GGA-PBE gives BeH(BH₄) in Cc, No. 9 a ρ_calc of 0.67 g cm⁻³ and an E_coh per atom of 3.12 eV per atom.
GGA-PBEsol gives Ti₃Ta₂N₆ in I4̄m2, No. 119 a ρ_calc of 9.09 g cm⁻³ and an electronic density of states at the Fermi level N(E_F) of 0.23 per eV per atom.
r2SCAN+U predicts that LiMnMo₂O₈ in C2/m, No. 12 has a ρ_calc of 4.06 g cm⁻³ and a decomposition energy ΔE_d (compound minus competing phases) of 29 meV atom⁻¹.
GGA-PBE predicts that Li₁₃Zn₅Si₂ in R3m, No. 160 has a ρ_calc of 2.61 g cm⁻³, a decomposition energy ΔE_d (compound minus competing phases) of 30 meV atom⁻¹, an E_coh per atom of 1.97 eV per atom and an electronic density of states at the Fermi level N(E_F) of 0.36 per eV per atom.
r2SCAN+rVV10 gives KBaSb in P6₃/mmc, No. 194 a ρ_calc of 4.32 g cm⁻³, a decomposition energy ΔE_d (compound minus competing phases) of -62 meV atom⁻¹ and an E_coh per atom of 3.01 eV per atom.
r²SCAN gives Mn3Ac2O9 in P-3m1 a ρ_calc of 7.62 g cm⁻³ and an E_coh per atom of 5.62 eV per atom.
r²SCAN gives AuSiP in R3m, No. 160 a ρ_calc of 6.98 g cm⁻³, a decomposition energy ΔE_d (compound minus competing phases) of -118 meV atom⁻¹ and an E_coh per atom of 4.06 eV per atom.
GGA-PBE predicts that GdSeF in P4/nmm has a ρ_calc of 7.58 g cm⁻³, a decomposition energy ΔE_d (compound minus competing phases) of 4 meV atom⁻¹ and an E_coh per atom of 5.34 eV per atom.
r2SCAN+rVV10 predicts that sodium diselenide in P6₃/mmc, No. 194 has a ρ_calc of 3.45 g cm⁻³, a decomposition energy ΔE_d (compound minus competing phases) of -13 meV atom⁻¹ and an E_coh per atom of 2.91 eV per atom. In experiments on it, the density is 3.35 g/cm³ (Li2O2 type).
r²SCAN predicts that Li₉Pd₂ in C2/m, No. 12 has a ρ_calc of 2.63 g cm⁻³, a decomposition energy ΔE_d (compound minus competing phases) of 13 meV atom⁻¹, an E_coh per atom of 2.22 eV per atom and an electronic density of states at the Fermi level N(E_F) of 0.30 per eV per atom.
r²SCAN predicts that cesium lithium sulfate in P4/nbm, No. 125 has a ρ_calc of 3.11 g cm⁻³, a decomposition energy ΔE_d (compound minus competing phases) of 106 meV atom⁻¹ and an E_coh per atom of 4.32 eV per atom.
GGA-PBE gives rock-salt yttrium monotelluride a ρ_calc of 6.13 g cm⁻³, an E_coh per atom of 4.62 eV per atom and an electronic density of states at the Fermi level N(E_F) of 0.61 per eV per atom.